LiMn2N3 in P3112 by r2SCAN => calculated E_gap 0.00 eV
Lu2Co9Ge8 in P6/mmm by r2SCAN => calculated E_gap 0.00 eV
TlNiCl3 in Pm-3m by PBE0 => calculated E_gap 3.87 eV
YZn3N3 in P63/mmc by HSE06 => calculated E_gap 1.77 eV
orthorhombic INbO2 in Pnma, orthorhombic by PBE => calculated E_gap 1.08 eV
PbLu2O4 in Pnma by DD-r²SCANH with spin-orbit coupling => calculated E_gap 4.07 eV
hexagonal Al3PtRu2Th3 in P-62m, hexagonal by r2SCAN => calculated E_gap 0.00 eV
orthorhombic MnSiTi in Pnma, orthorhombic by r2SCAN => calculated E_gap 0.00 eV
orthorhombic FLuS in Pnma, orthorhombic by PBE => calculated E_gap 3.60 eV
cubic Cl3PdTl in Pm-3m, cubic by r²SCAN+rVV10 => calculated E_gap 0.00 eV
trigonal HfMoO7Te in P-3, trigonal by r²SCAN+D4 => calculated E_gap 4.15 eV
AgCl6Cs2In double perovskite in Fm-3m, cubic by HSE06 => calculated E_gap 2.42 eV